With PET-OMat-S (machine-learned potential), we obtain for a sheet of Sc2Sb2Se2STe3 an E_mix (reference: Sc2Sb2Se3Te3 and Sc2Sb2S3Te3 sheets of the same type) of -4.014 meV/atom.